Simulation summary

[r²SCAN] Sb2RuTiO6 [C2/m]: theoretical density = 6.321 g/cc, avg. NN distance rNN = 1.996 Å, unit-cell parameter a = 6.139 Å, b-axis lattice constant = 5.375 Å, c-axis length = 7.788 Å, conventional-cell β = 92.86 °
[PBEsol] ZnHfN2 [P3m1, #156]: c33 = 379.1 GPa, c44 = 54.95 GPa, Poisson's ratio (Hill) = 0.303, longitudinal acoustic velocity (polycrystalline average) = 5.849 km s⁻¹, isotropic aggregate VS = 3.111 km s⁻¹, Debye temperature from elastic constants = 454.0 K
[HSE06] La3AuN3 [P4/mmm]: bulk modulus = 128 GPa
[r2SCAN+D3(BJ)] RhTeBr [C2/m, #12]: formation enthalpy = -0.6 eV per atom
[GW (G₀W₀@r2SCAN)] C10H5Cl2NO2 [P-1, #2], at 1 GPa: calculated min. direct gap = 4.984 eV
[r²SCAN] Cs2NiRhS4 [P2/c, #13], -3% uniaxial strain along [010], other dimensions held: calculated VBM–CBM gap = 0.0 eV
[PBEsol] Cs2KIrO6 [Fm-3m, #225]: formation enthalpy = -1.1 eV per atom
[MACE-MPA-0 (machine-learned potential)] In3AlAs4 [Pm, #6], P1 order with 42% unlike pairs: E − E(Cm ordering) = -2.263 meV per atom